Computed values

Crystal  Symmetry  Theory  Result
tetragonal Ca4SnAs  P4/mmm  DFT-r2SCAN  electrons per atom (filled shells, Sn 5s) 1.7; band centre from the Fermi level (filled shells, Sn 5s) -7.46 eV; electrons per atom (filled shells, Sn 5p) 4.6; band centre from the Fermi level (filled shells, Sn 5p) -1.84 eV; electrons per atom (filled shells, As 4s) 1.8; band centre from the Fermi level (filled shells, As 4s) -11.17 eV
tetragonal NbPdGa  I4mm  DFT-r2SCAN  electrons per atom (filled shells, Ga 4p) 2.2; band centre from the Fermi level (filled shells, Ga 4p) -3.94 eV
NiRhNbO6  P42nm  r²SCAN+U  hole mass (in the ab plane) 6.7 m_e; hole mass (along c) 2.0 m_e
tetragonal SrIr2Sn2  P4/nmm  DFT-r2SCAN  absorption of a small sphere in water (400 to 700 nm) 24 μm²/μm³; absorption of a small sphere in water (700 to 1350 nm) 5.2 μm²/μm³
tetragonal Li4NbO4  I4/m  DFT-r2SCAN  bulk modulus 80 GPa
trigonal AsTeCl  P3m1  r²SCAN+rVV10  volume 26.7 Å³ per atom
rhombohedral Mg4Pd2Pt  R-3m  DFT-r2SCAN  field gradient Vzz (Pd) 1.03 ×10²¹ V/m²; field gradient's asymmetry (Pd) 0.00; quadrupole coupling size (Pd) 16.4 MHz; highest NQR line (Pd) 4.92 MHz
triclinic Mg2HfVO6  P1  r²SCAN+U  mean Bader basin volume (Mg) 4.7 Å³; mean Bader basin volume (Hf) 10.0 Å³; mean Bader basin volume (V) 7.0 Å³; mean Bader basin volume (O) 13.3 Å³